DFT results

Zr2ZnGa3Al2 (I4mm, tetragonal)
functional: DFT (r2SCAN)
ρ(300 K) for 8 nm × 8 nm wire from r2SCAN: 29.4 μΩ-cm

CaCo2Si2 (I4/mmm, tetragonal)
functional: DFT (r2SCAN)
ρ(300 K) for 8 nm × 8 nm wire from r2SCAN: 21.3 μΩ-cm

Na2Sr3 (P63/mmc, hexagonal)
functional: DFT (r2SCAN)
ρ(300 K) for 8 nm × 8 nm wire from r2SCAN: 48.2 μΩ-cm

Th3Ti2N6 (I4/mmm, tetragonal)
functional: DFT (r2SCAN)
ρ(300 K) for 8 nm × 8 nm wire from r2SCAN: 98.6 μΩ-cm